amorphous Al2O3 film surface carrying 7.2 fluorine atoms per nm², ligand transfer F* + Zn(C2H5)2 → C2H5* + ZnF(C2H5), which hands C2H5 to a top Al atom (originally bonded to 2 O and 2 F), 1.11 nm² slab cell | ωB97M-V//r2SCAN+rVV10 (remark: not checked against measurements; one patch of a glass that a learned potential made; the surface is metastable, as it has a lower form) | energy of the deepest minimum found relative to the separated reactants: -1.39 eV | ΔE (most strongly bound state found → separated products): 2.00 eV